First-principles data

Ir [Fm-3m], free-standing 0.67 nm thick (111) film, 3 atomic layers, with 7.8 Cl atoms/nm² adsorbed in an ordered layer on the top face, 300 K, current along [1-21] | PBEsol on rescaled r2SCAN geometries (remark: not checked against measurements; the adsorbed atoms are so close that they probably repel and overlap) | ballistic conductance per width (Fermi level shifted by -0.2 eV) 14.5 G₀/nm | ballistic conductance per width (Fermi level shifted by -0.1 eV) 14.6 G₀/nm | ballistic conductance per width (Fermi level shifted by +0.1 eV) 14.5 G₀/nm | ballistic conductance per width (Fermi level shifted by +0.2 eV) 15.3 G₀/nm
Pt (platinum) [Fm-3m], unsupported (100) film with a thickness of 0.39 nm, made, 2 monolayers, 300 K, transport along [001] | r2SCAN on rescaled PBEsol geometries (remark: not checked against measurements) | ballistic conductance per width 8.50 G₀/nm | ballistic conductance per cross-sectional area 1.67 ×10¹⁵ S/m² | ratio to the bulk's ballistic conductance per area 0.808 | ratio to the bulk's conductivity (at the same constant relaxation time) 0.617
Rh (metallic rhodium) [Fm-3m], unsupported (100) film with a thickness of 0.95 nm, made, 5 monolayers, 300 K, transport along [001] | PBEsol + non-self-consistent spin-orbit coupling on rescaled r2SCAN geometries (remark: not checked against measurements) | ballistic conductance per width (Fermi level shifted by -0.2 eV) 23.3 G₀/nm | ballistic conductance per width (Fermi level shifted by -0.1 eV) 22.6 G₀/nm | ballistic conductance per width (Fermi level shifted by +0.1 eV) 22.3 G₀/nm | ballistic conductance per width (Fermi level shifted by +0.2 eV) 21.9 G₀/nm
Cu (copper) [Fm-3m], unsupported (100) film with a thickness of 5.01 nm, made, 28 monolayers, 300 K, transport along [001] | PBEsol on rescaled r2SCAN geometries (remark: not checked against measurements) | ballistic conductance per width 70.8 G₀/nm | ballistic conductance per cross-sectional area 1.10 ×10¹⁵ S/m² | ratio to the bulk's ballistic conductance per area 0.983 | ratio to the bulk's conductivity (at the same constant relaxation time) 0.964
NiAl (nickel monoaluminide) [Pm-3m], unsupported (100) film with a thickness of 1.29 nm, made, 9 atomic layers, Al-terminated on both sides, ordered Cl adlayer of 6.1 atoms/nm² on the top surface, T = 300 K, transport along [011] | RPBE on rescaled r2SCAN geometries (remark: not checked against measurements) | ballistic conductance per width (Fermi level shifted by -0.2 eV) 15.3 G₀/nm | ballistic conductance per width (Fermi level shifted by -0.1 eV) 15.0 G₀/nm | ballistic conductance per width (Fermi level shifted by +0.1 eV) 16.0 G₀/nm | ballistic conductance per width (Fermi level shifted by +0.2 eV) 15.0 G₀/nm
TiSi (titanium monosilicide) [Pnma], unsupported (010) film with a thickness of 0.91 nm, made, 5 monolayers, 300 K, transport along [001] | RPBE on rescaled r2SCAN geometries (remark: not checked against measurements; very sensitive to the Fermi level) | ballistic conductance per width 2.00 G₀/nm | ballistic conductance per cross-sectional area 0.169 ×10¹⁵ S/m² | ratio to the bulk's ballistic conductance per area 0.719 | ratio to the bulk's conductivity (at the same constant relaxation time) 0.381
Al3Sc (scandium trialuminide) [Pm-3m], unsupported (111) film with a thickness of 0.71 nm, made, 3-atomic-layer slab, ordered Cl adsorption on the top side at a coverage of 3.5 × 10¹⁴ atoms/cm², conduction along [10-1] at 300 K | r²SCAN (remark: not checked against measurements) | ballistic conductance per width 2.67 G₀/nm | ballistic conductance per cross-sectional area 0.292 ×10¹⁵ S/m² | ratio to the bulk's ballistic conductance per area 0.512 | ratio to the bulk's conductivity (at the same constant relaxation time) 0.243
Ru2Si [Pnma], unsupported (100) film with a thickness of 0.44 nm, made, atomic layers: 10, termination: Ru on Si (both faces), unrelaxed first interlayer spacing: 0.18 Å, temperature: 300 K, current direction: [001] | r²SCAN (remark: not checked against measurements; magnetic here, unlike the bulk, perhaps spuriously; functionals differ widely on its moments; a lower magnetic state may have been missed) | ballistic conductance per width (Fermi level shifted by -0.2 eV) 2.81 G₀/nm | ballistic conductance per width (Fermi level shifted by -0.1 eV) 2.54 G₀/nm | ballistic conductance per width (Fermi level shifted by +0.1 eV) 3.19 G₀/nm | ballistic conductance per width (Fermi level shifted by +0.2 eV) 3.61 G₀/nm
CoSi2 (cobalt disilicide) [Fm-3m], unsupported (111) film with a thickness of 1.84 nm, made, 18-atomic-layer slab, both surfaces Si-terminated, unrelaxed spacing of 0.77 Å to the subsurface Co layer, ordered N adlayer (8.2 atoms/nm²) on the top surface, T = 300 K, transport along [10-1] | r²SCAN (remark: not checked against measurements; the adsorbed layer is unstable against desorbing as molecules) | ballistic conductance per width (Fermi level shifted by -0.2 eV) 16.5 G₀/nm | ballistic conductance per width (Fermi level shifted by -0.1 eV) 15.5 G₀/nm | ballistic conductance per width (Fermi level shifted by +0.1 eV) 14.8 G₀/nm | ballistic conductance per width (Fermi level shifted by +0.2 eV) 13.7 G₀/nm
RuAl (ruthenium aluminide) [Pm-3m], unsupported (111) film with a thickness of 1.12 nm, made, 13 atomic layers, Al-terminated on both sides, ordered Cl adlayer of 6.5 atoms/nm² on the top surface, T = 300 K, transport along [10-1] | r²SCAN (remark: not checked against measurements) | ballistic conductance per width (Fermi level shifted by -0.2 eV) 12.1 G₀/nm | ballistic conductance per width (Fermi level shifted by -0.1 eV) 11.4 G₀/nm | ballistic conductance per width (Fermi level shifted by +0.1 eV) 9.72 G₀/nm | ballistic conductance per width (Fermi level shifted by +0.2 eV) 8.74 G₀/nm
MoSi2 (molybdenum disilicide) [I4/mmm], unsupported (101) film with a thickness of 0.59 nm, made, 6-atomic-layer slab, both surfaces Si-terminated, unrelaxed spacing of 0.99 Å to the subsurface Mo layer, ordered O adlayer (7.4 atoms/nm²) on the top surface, T = 300 K, transport along [010] | RPBE on rescaled r2SCAN geometries (remark: not checked against measurements) | ballistic conductance per width 4.91 G₀/nm | ballistic conductance per cross-sectional area 0.637 ×10¹⁵ S/m² | ratio to the bulk's ballistic conductance per area 5.71 | ratio to the bulk's conductivity (at the same constant relaxation time) 2.82 | ratio to the clean film's ballistic conductance (along the same crystal direction) 0.993
TiSi2 (titanium disilicide) [Fddd], unsupported (001) film with a thickness of 0.64 nm, made, a shortest and c longest, 3 atomic planes, 5.1 ordered N adatoms per nm² on the top side, I ∥ [100] at 300 K | RPBE on rescaled r2SCAN geometries (remark: not checked against measurements) | ballistic conductance per width 3.04 G₀/nm | ballistic conductance per cross-sectional area 0.365 ×10¹⁵ S/m² | ratio to the bulk's ballistic conductance per area 0.551 | ratio to the bulk's conductivity (at the same constant relaxation time) 0.319 | ratio to the clean film's ballistic conductance (along the same crystal direction) 0.587
W (tungsten) [Im-3m], unsupported (110) film with a thickness of 0.67 nm, made, 3-atomic-layer slab, ordered N adsorption on the top side at a coverage of 7 × 10¹⁴ atoms/cm², conduction along [001] at 300 K | PBEsol + non-self-consistent spin-orbit coupling on rescaled r2SCAN geometries (remark: not checked against measurements) | ballistic conductance per width 7.85 G₀/nm | ballistic conductance per cross-sectional area 0.909 ×10¹⁵ S/m² | ratio to the bulk's ballistic conductance per area 1.02 | ratio to the bulk's conductivity (at the same constant relaxation time) 0.682 | ratio to the clean film's ballistic conductance (along the same crystal direction) 0.693
VSi2 (vanadium disilicide) [P6222], unsupported (10-10) film with a thickness of 0.74 nm, made, 11-layer slab, Si-terminated on both sides, outermost Si–Si interlayer spacing 0.64 Å before relaxation, transport along [0001] at 300 K | PBEsol on rescaled r2SCAN geometries (remark: not checked against measurements) | ballistic conductance per width 3.83 G₀/nm | ballistic conductance per cross-sectional area 0.401 ×10¹⁵ S/m² | ratio to the bulk's ballistic conductance per area 0.917 | ratio to the bulk's conductivity (at the same constant relaxation time) 0.534
Nb [Im-3m], free-standing 0.48 nm thick (111) film, 5 atomic layers, 300 K, current along [1-21] | PBEsol on rescaled r2SCAN geometries (remark: not checked against measurements) | ballistic conductance per width 4.05 G₀/nm | ballistic conductance per cross-sectional area 0.661 ×10¹⁵ S/m² | ratio to the bulk's ballistic conductance per area 0.344 | ratio to the bulk's conductivity (at the same constant relaxation time) 0.196
Ru (ruthenium metal) [P63/mmc], unsupported (0001) film with a thickness of 1.07 nm, made, 5 monolayers, 300 K, transport along [11-20] | PBEsol + non-self-consistent spin-orbit coupling on rescaled r2SCAN geometries (remark: not checked against measurements) | ballistic conductance per width (Fermi level shifted by -0.2 eV) 22.1 G₀/nm | ballistic conductance per width (Fermi level shifted by -0.1 eV) 23.4 G₀/nm | ballistic conductance per width (Fermi level shifted by +0.1 eV) 25.3 G₀/nm | ballistic conductance per width (Fermi level shifted by +0.2 eV) 25.2 G₀/nm
WC [P-6m2], free-standing 4.97 nm thick (0001) film, 35 atomic layers, both faces W-terminated, 300 K, current along [11-20] | PBEsol on rescaled r2SCAN geometries (remark: not checked against measurements) | ballistic conductance per width (Fermi level shifted by -0.2 eV) 26.4 G₀/nm | ballistic conductance per width (Fermi level shifted by -0.1 eV) 23.8 G₀/nm | ballistic conductance per width (Fermi level shifted by +0.1 eV) 18.4 G₀/nm | ballistic conductance per width (Fermi level shifted by +0.2 eV) 16.3 G₀/nm
PtSi [Pnma], free-standing 0.72 nm thick (010) film, 4 atomic layers, 300 K, current along [001] | r²SCAN (remark: not checked against measurements) | ballistic conductance per width 3.78 G₀/nm | ballistic conductance per cross-sectional area 0.405 ×10¹⁵ S/m² | ratio to the bulk's ballistic conductance per area 1.04 | ratio to the bulk's conductivity (at the same constant relaxation time) 0.563
MoP (molybdenum phosphide) [P-6m2], unsupported (0001) film with a thickness of 1.75 nm, made, 11-atomic-layer slab, Mo termination on both surfaces, 300 K, current ∥ [1-100] | PBEsol + non-self-consistent spin-orbit coupling on rescaled r2SCAN geometries (remark: not checked against measurements) | ballistic conductance per width (Fermi level shifted by -0.2 eV) 15.4 G₀/nm | ballistic conductance per width (Fermi level shifted by -0.1 eV) 14.4 G₀/nm | ballistic conductance per width (Fermi level shifted by +0.1 eV) 12.9 G₀/nm | ballistic conductance per width (Fermi level shifted by +0.2 eV) 13.1 G₀/nm
Co (cobalt) [Fm-3m], unsupported (110) film with a thickness of 0.73 nm, made, 6 monolayers, 300 K, transport along [001] | RPBE on rescaled PBEsol geometries (remark: not checked against measurements) | ballistic conductance per width 12.3 G₀/nm | ballistic conductance per cross-sectional area 1.27 ×10¹⁵ S/m² | ratio to the bulk's ballistic conductance per area 0.771 | ratio to the bulk's conductivity (at the same constant relaxation time) 0.735 | share of the ballistic conductance in the majority spin channel 35 %
NbSi2 (niobium disilicide) [P6222], unsupported (0001) film with a thickness of 0.44 nm, made, 2 monolayers, 300 K, transport along [10-10] | PBEsol on rescaled r2SCAN geometries (remark: not checked against measurements) | ballistic conductance per width (Fermi level shifted by -0.2 eV) 3.49 G₀/nm | ballistic conductance per width (Fermi level shifted by -0.1 eV) 3.89 G₀/nm | ballistic conductance per width (Fermi level shifted by +0.1 eV) 4.32 G₀/nm | ballistic conductance per width (Fermi level shifted by +0.2 eV) 3.74 G₀/nm
Ta [Im-3m], free-standing 0.7 nm thick (110) film, 3 atomic layers, with 6.5 O atoms/nm² adsorbed in an ordered layer on the top face, 300 K, current along [001] | PBEsol on rescaled r2SCAN geometries (remark: not checked against measurements) | ballistic conductance per width (Fermi level shifted by -0.2 eV) 9.65 G₀/nm | ballistic conductance per width (Fermi level shifted by -0.1 eV) 9.72 G₀/nm | ballistic conductance per width (Fermi level shifted by +0.1 eV) 9.98 G₀/nm | ballistic conductance per width (Fermi level shifted by +0.2 eV) 9.99 G₀/nm
CuAl2 (copper dialuminide) [I4/mcm], unsupported (110) film with a thickness of 3.11 nm, made, 29-layer slab, Al-terminated on both sides, outermost Al–Al interlayer spacing 1.35 Å before relaxation, transport along [1-1-1] at 300 K | RPBE on rescaled r2SCAN geometries (remark: not checked against measurements) | ballistic conductance per width (Fermi level shifted by -0.2 eV) 31.8 G₀/nm | ballistic conductance per width (Fermi level shifted by -0.1 eV) 33.3 G₀/nm | ballistic conductance per width (Fermi level shifted by +0.1 eV) 31.8 G₀/nm | ballistic conductance per width (Fermi level shifted by +0.2 eV) 29.9 G₀/nm
Os [P63/mmc], free-standing 4.97 nm thick (0001) film, 23 atomic layers, 300 K, current along [11-20] | PBEsol + non-self-consistent spin-orbit coupling on rescaled r2SCAN geometries (remark: not checked against measurements) | ballistic conductance per width (Fermi level shifted by -0.2 eV) 72.8 G₀/nm | ballistic conductance per width (Fermi level shifted by -0.1 eV) 73.6 G₀/nm | ballistic conductance per width (Fermi level shifted by +0.1 eV) 76.1 G₀/nm | ballistic conductance per width (Fermi level shifted by +0.2 eV) 77.3 G₀/nm